First-principles data

With r²SCAN+rVV10, we obtain for MnFe4 (space group Fmmm) a net magnetic moment μ of 2.0 μB per atom.